Simulation summary

* hydroxylated h-La2O3(0001) slab carrying 10.0 OH groups per nm², band of the bend of OH bonded to two La (mixed with the bend of OH bonded to three La; one mode per cell) at the reacting site after the step O-H* + HfCl4 → O-HfCl3* + HCl, 1.2 nm² cell: rev-vdW-DF2 (remark: such values missed their lab check in r2SCAN+rVV10; one of several forms of this termination; the product may have lower forms; less sure, as it couples to atoms that were held) harmonic wavenumber 486 cm-1
* solid Ti(C17H29)(C7H7) (C17H29 has SMILES CC(C)(C)c1cc(C(C)(C)C)[c-](C(C)(C)C)c1, C7H7 has SMILES C1=CC=C[CH-]C=C1), molecular crystal, space group P21/c, 4 formula units per primitive cell, hypothetical packing copied from the Zr analogue: r²SCAN-D4//rev-vdW-DF2 (remark: the same calculation in rev-vdW-DF2 missed its lab check on differences between like compounds) static sublimation energy (no vibrations) 107.3 kJ/mol, sublimation enthalpy at 298 K (estimated as the static energy minus 2RT) 102.4 kJ/mol, D4 dispersion part of the static sublimation energy 79.9 kJ/mol
* amorphous phase of InGaZnO4 (3 K/ps quench), O atom (neighbours Ga at 1.82 Å (which has 4 O), Zn at 1.90 Å (4 O), Zn at 1.94 Å (4 O)), defect-free, quenched sample 7, 1 eV broadening, energy scale calibrated to ZnO's measured peak: r²SCAN with half a core hole (remark: not checked against measurements; a learned potential made the glass) peak cross-section of the O K-edge absorption (1st of 3 peaks) 1.01 Mb, peak cross-section of the O K-edge absorption (2nd of 3 peaks) 1.09 Mb, peak cross-section of the O K-edge absorption (3rd of 3 peaks) 0.65 Mb
* the reaction Si2H6* → SiH3SiH2* + H* on Si/Ti-terminated Ti5Si3(0001): optB88-vdW//rev-vdW-DF2 (remark: not checked against measurements; the program warned about an electronic state) reaction energy (each species adsorbed separately) -1.38 eV
* wurtzite CdS (P6₃mc) containing 1.2×10²¹ cm⁻³ of Al on the Cd site (6.25% substitution), periodic array of neutral dopants, at the undoped r2SCAN+rVV10 lattice, no spin-orbit coupling: TASK on r²SCAN geometries (remark: not checked against measurements) shift of the valence band edge on doping (aligned at the host's cores) -0.064 eV, spectral weight kept by the valence band edge 80 %, share of the valence band edge on Al 0.1 %, shift of the conduction band edge on doping (aligned at the host's cores) -0.196 eV, spectral weight kept by the conduction band edge 96 %, share of the conduction band edge on Al 2.8 %
* elementary step Zn(C2H5)2* → Zn(C2H5)* + C2H5* on Mo(110) in the presence of 3.6 preadsorbed C2H5 per nm², 1.12 nm² cell: harmonic transition-state theory on optB88-vdW//rev-vdW-DF2 (remark: the same calculation in rev-vdW-DF2 missed its lab check on clean surfaces' barriers; the layer rearranges into a higher form than its reference, and a lower one may exist; an adsorbed state may be short-lived; may be too fast, as any rise to the separated fragments isn't counted) log10 of the forward rate constant in s⁻¹ (200 °C) 13.0, log10 of the forward rate constant in s⁻¹ (300 °C) 13.1, log10 of the forward rate constant in s⁻¹ (400 °C) 13.1
* cleavage of the Si–O bond by HF in water for the SiF3-OSi(OH)3 cluster model of SiO2, no further explicit waters, etchant at 1 mol/L, associative path: ωB97M-V/SMD//B3LYP-D4 (remark: this method missed its lab check; no saddle was found, so a constrained structure stands in for it) Gibbs energy of the second transition state relative to the separated reactants (Si-O breaks, 25 °C) 15.9 kJ/mol
* layer of atomic oxygen on the (0001) surface of ruthenium, 15.7 O atoms/nm²: RPBE on rescaled rev-vdW-DF2 geometries (remark: the same calculation in rev-vdW-DF2 missed its lab check on pure metals) mean adsorption energy per O atom (O taken from gaseous H2O minus H2, negative if exothermic) 0.49 eV
* stibnite antimony trisulfide [Pnma], Pd-on-Sb substitution (Pd_Sb), on the 4c site with 5 S neighbours at a mean 2.70 Å: DD-RSH-CAM (remark: a further charge may be stable) highest stable charge 1 e, lowest stable charge -3 e
* barium-doped Hf0.5Zr0.5O2 in the polar Pca2_1 phase, Ba on 3.12% of cation sites with compensating V_O on 1.56% of O sites, clamped to the polar phase's (111) plane at +1% biaxial strain, in its own lowest orientation, one quasi-random Zr16Hf15BaO63 cell: GGA-PBEsol (remark: not checked against measurements) energy relative to the polar Pca21 film 0.0 meV per formula unit
* zinc-blende gallium arsenide, Ti-on-Ga substitution (Ti_Ga), charge 0, spin 1/2, about D2d symmetry, nucleus: As with 3 Ga at 2.45 to 2.46 Å and 1 Ti at 2.51 Å, 2.51 Å from the atom with the most spin, mean of 4 alike: DD-PBE0 on HSE06 geometries quadrupole coupling eQVzz/h of ⁷⁵As -92.3 MHz, net spin on the atom (in its Voronoi cell) -0.005 electrons
* amorphous phase of In-Ga-Zn-O with 2:1:3 cation stoichiometry, O atom (bonded to 2 In and 1 Ga; to 2 In, 1 Ga and 1 Zn without the defect; 2.74 Å from the defect) at an O vacancy (charge 0; the missing O was bonded to 1 Ga and 2 Zn; nearest metals Ga at 1.4 Å, Zn at 1.5 Å, Zn at 2.1 Å, Zn at 3.1 Å and In at 3.5 Å): r²SCAN (remark: such values missed their lab check; a learned potential made the glass) quadrupole coupling C_Q of ¹⁷O 4.38 MHz, field-gradient asymmetry η 0.70
* bare amorphous Al2O3, C atom (in C2H5O; bonded to 2 H, O and C) of reacted EtOH (split into C2H5O (on Al) and H (on O)), coverage 0.90 per nm²: HSE06 ΔSCF on r²SCAN+rVV10 geometries (remark: one small patch, and a learned potential made the glass; other products may be lower) core-level C 1s binding energy (from the vacuum level of the adsorbate-free surface, calibrated to one measured line) 291.81 eV
* shorted Hf0.5Zr0.5O2-based FeCAP (Pca21 phase, (001) orientation) with CoSi2(001) electrodes terminated by silicon, 8 cation planes thick, ordered alloy, fluorite-type CoSi2 strained to fit the film, abrupt single-domain model, polarization counted from cubic fluorite, with 1/2 F added for each outermost cation at its top interface, polarized away from the top interface: TASK on r²SCAN+rVV10 geometries (remark: the same calculation in HSE06 missed its lab check; the electrode is strained by up to 5.1%; an electrode reconstructed) electron barrier (interface that the polarization points away from) 1.94 eV, electron barrier (interface that the polarization points toward) 1.94 eV, hole barrier (interface that the polarization points away from) 3.37 eV, hole barrier (interface that the polarization points toward) 3.37 eV
* Ca adatom on free-standing 1L 1H-WS2 with one top-face S atom exchanged for O, where it lands from below: r²SCAN+rVV10 (remark: the spin state depends on the k-mesh) Hirshfeld moment of Ca 0.67 μB, net spin moment 0.0 μB
* (001)-oriented monoclinic HfO2 after surface hydroxylation (7.6 × 10¹⁴ OH/cm² in bridging sites), surface O atom (bonded to 2 Hf; accepting an H bond from N; 0.8 Å below the adsorbate-free surface's top heavy atom) beside reacted Sn(NMe2)4 (turned into C8H25N4Sn (with H from the slab, on Hf and O)), coverage 0.95 per nm²: PBEsol ΔSCF on r²SCAN+rVV10 geometries (remark: its lab check passed, but had no case like this; other products may be lower) core-level O 1s binding energy (from the vacuum level of the adsorbate-free surface, calibrated to one measured line) 534.61 eV, core-level O 1s binding-energy shift (relative to the substrate's own line) -0.79 eV
* IrO2 [P42/mnm], Os migration by the interstitial mechanism: r²SCAN (remark: a structure wasn't relaxed in its final electronic state) Bader charge of Os (at the transition state) 1.38 e, magnetic moment of Os (at the transition state) 0 μB, relaxation volume (at the transition state) 14.4 Å³, shortest Os-O distance (at the transition state) 1.99 Å, shortest Os-Ir distance (at the transition state) 2.46 Å
* Si2N2O (disilicon dinitride oxide) [Cmc21], Al-O pair (Al_Si–O_N), charge -1, spin 1/2, about C1 symmetry, nucleus: N with 3 Si at 1.72 to 1.75 Å, 1.75 Å from the atom with the most spin: r²SCAN on HSE06 geometries (remark: this charge is never the stable one; in a test radical the isotropic part was over 25% off the all-electron value) isotropic ¹⁴N hyperfine coupling a 28.9 MHz, axial ¹⁴N hyperfine coupling b (A∥ = a + 2b) 2.91 MHz
* zincite (zinc oxide), Ag-S pair (Ag_Zn–S_O), charge 0, spin 1/2, about C3v symmetry, nucleus: Zn with 3 O at 1.95 to 1.96 Å and 1 S at 2.27 Å, 3.78 Å from the atom with the most spin, mean of 3 alike: r²SCAN on HSE06 geometries (remark: the isotropic part lacks core polarization) isotropic ⁶⁷Zn hyperfine coupling a -5.45 MHz, axial ⁶⁷Zn hyperfine coupling b (A∥ = a + 2b) -0.81 MHz
* amorphous gallium-zinc oxide (2:1 Ga:Zn), Ga atom (bonded to 4 O; 3.38 Å from the defect) at an O vacancy (charge 0; the missing O was bonded to 2 Ga and 1 Zn; nearest metals Zn at 1.5 Å, Ga at 1.6 Å, Ga at 1.8 Å, Ga at 3.1 Å and Ga at 3.3 Å): r²SCAN (remark: not checked against measurements; a learned potential made the glass; with the core hole its sign may differ) initial-state Ga 1s binding-energy shift (relative to its element's mean in the defect-free film) -0.37 eV, initial-state Ga 1s binding-energy shift (relative to the same atom without the defect) -0.08 eV
* clean Rh(111) surface, band of the antisymmetric In-C stretch of CH3 bonded to In (one mode per cell) at the reacting site after the step InMe3 → InMe2* + Me*, 1.0 nm² cell: GGA-PBEsol (remark: such values missed their lab check in r2SCAN+rVV10; the product may have lower forms) harmonic wavenumber 466 cm-1
* β-silicon nitride, Rh interstitial (Rh_i), charge 0, spin 1/2, about C1 symmetry, nucleus: Si with 4 N at 1.73 to 1.75 Å, 3.18 Å from the atom with the most spin: PBEsol on HSE06 geometries net spin on the atom (in its Voronoi cell) 0.000 electrons
* an extra Li atom in amorphous HfAl2O5, Fermi level at mid-gap: HSE06 on r²SCAN geometries (remark: not checked against measurements; a learned potential made the glass) most stable charge state 1 e
* clean Co(0001) surface, N atom (in NH2; bonded to 2 H, and to 2 Co of the surface) of the adsorbed product of the step NH3 → NH2* + H* (NH3 dissociates at a bond to H), coverage 1.19 per nm²: r²SCAN on r²SCAN+rVV10 geometries (remark: the product may have lower forms) Bader charge of N (ground state) -1.23 e, Bader charge of N (with the core hole, counting its charge) -1.26 e, adsorbate's gain of Bader electrons with the core hole (which overstates the charge transfer) 0.55